Simulation summary

At the r2SCAN level, the Ga_Si substitutional defect near the Si3N4/GaN interface, polar-face model (a-Si3N4/GaN(0001) Ga-face, interface 1, 5.6 Å into the a-Si3N4, site bonded to 4 N) (remark: one site in one model; a metastable level in HSE06; the same calculation in HSE06 missed its lab check) shows a 0/-1 trap level above the GaN valence band edge of 1.02 eV.
According to HSE06, a dangling bond on a Ga atom bonded to three N, with Cl added, near the interface of SiO2 on GaN(1-100) (in the GaN, 0.6 Å away from interface 1) (remark: one site in one model; a lower structure may be missing; the passivant also bonds to other atoms; its depth differs with its charge; this method missed its lab check) has a +2/0 trap level above the GaN valence band edge of 0.23 eV.
At the HISS level, a Ga vacancy near the interface of Al2SiO5 on GaN(0001) (6.1 Å into the GaN from interface 1, the Ga face, (0001), of GaN against Al2SiO5, at a site bonded to 4 N) (remark: one site in one model; a metastable level in HSE06; the defect moves or rebonds away from this site; not converged with the cell's size; the same calculation in HSE06 missed its lab check) shows a +3/+2 trap level above the GaN valence band edge of 1.36 eV.
According to TASK, an N vacancy complexed with F near the interface of coherently strained Al0.25Ga0.75N on GaN(0001) (1.6 Å into the Al0.25Ga0.75N from interface 2, the N face, (000-1), of GaN against Al0.25Ga0.75N) (remark: one site in one model; a metastable level in HSE06; the same calculation in HSE06 missed its lab check) has a +2/+1 trap level above the GaN valence band edge of 2.63 eV and a +1/0 trap level above the GaN valence band edge of 2.01 eV.
According to HSE06, an interfacial N dangling bond backed by three Ga, with F added, in Al2O3/GaN(0001) (1.3 Å from the Al2O3/N-face GaN(000-1) interface (interface 2), on the GaN side) (remark: one site in one model; a lower structure may be missing; the passivant doesn't stay bonded at the defect; the defect moves or rebonds away from this site; its depth differs with its charge; this method missed its lab check) has a -1/-2 trap level above the GaN valence band edge of 1.97 eV.
At the HSE06 level, an O vacancy near the interface of HfO2 on GaN(0001) (3.0 Å into the amorphous HfO2 from interface 1, the Ga face, (0001), of GaN against HfO2, at a site bonded to 3 Hf) (remark: one site in one model; one charge is only metastable; the glass itself may hold the carrier; the defect moves or rebonds away from this site; a lower structure may be missing; this method missed its lab check) shows a +2/0 trap level above the GaN valence band edge of 3.89 eV, an EC − Et (+2/0, GaN) of -0.67 eV, a +2/0 trap level above the valence band edge of amorphous HfO2 of 4.79 eV and an EC − Et (+2/0, a-HfO2) of 0.77 eV.
According to TASK, an N-vacancy defect near the interface of pseudomorphically strained Al0.5Ga0.5N on GaN(0001) (0.9 Å deep in GaN from interface 2, the N-polar (000-1) face of GaN in contact with Al0.5Ga0.5N, coordinated by 1 Al and 3 Ga) (remark: one site in one model; one charge is only metastable; the same calculation in HSE06 missed its lab check) has a +2/+1 trap level above the GaN valence band edge of -0.09 eV.